Calculated properties

| formula | case | method | remark | adsorption energy of the reactant before it reacts (negative values mean binding) [eV] | reaction energy from separated reactants to separated products [eV] | ΔE<sub>rxn</sub> from the separated reactants to the separated products, at the most favourable site found [eV] |
|---|---|---|---|---|---|---|
| hydroxylated monoclinic HfO<sub>2</sub>(-111) with 2.3 terminal and 2.3 bridging OH/nm² | reaction O-H* + SiH3(NiPr2) → O-SiH3* + HNiPr2 (first ligand exchange), 1.31 nm² simulation cell | RPBE//r2SCAN+rVV10 | not checked against measurements | 0.42 | -0.69 | -0.34 |